Q: What does PBE give for VTa2C3 (Immm, #71)?
A: The E_f is -0.57 eV per atom.

Q: What does RPBE give for rutile SnO2 (P42/mnm) (remark: doubtful: it includes the strain energy of another functional's geometry)?
A: The E_f is -1.43 eV per atom.
In the lab, it shows a formation enthalpy of -577.6 kJ/mol, or -1.995 eV/atom (tetragonal, 298.15 K).

Q: What does PET-OMat-S (machine-learned potential) give for Hf3As2S3 (P-62m)?
A: The E_f is -1.09 eV per atom.

Q: What does MACE-MPA-0 (machine-learned potential) give for BiSbSe3 (Pnma, #62)?
A: The E_f is -0.33 eV per atom.

Task: estimate the LDA result for GeBiSbTe4 (C2/m, #12) (remark: doubtful: it includes the strain energy of another functional's geometry).
Answer: E_f 0.00 eV per atom

Q: What does PBEsol+D3(BJ) give for a 2D slab of bismoclite (BiOCl) (number of layers: 1) (remark: doubtful: it includes the strain energy of another functional's geometry)?
A: The E_f is -1.33 eV per atom.

Task: estimate the PBE+D3 result for AlGa2InSb2As2 (Cm, #8) (remark: doubtful: it includes the strain energy of another functional's geometry).
Answer: E_f -0.24 eV per atom

Task: estimate the PET-OMat-S (machine-learned potential) result for TiHf3Si2Ge2 (Fmmm, #69).
Answer: E_f -0.45 eV per atom